RPBE//rev-vdW-DF2 predicts that the reaction Ru(dmbd)(CO)3* → Ru(CH3C(CH)C(CH2)CH3)(CO)3* + H* on Ru(10-15) precovered with 5.9 CO per nm² (1.69 nm² cell, dmbd: 2,3-dimethylbutadiene) has an ETS − EIS, with the adsorbed reactant as initial state of 0.71 eV.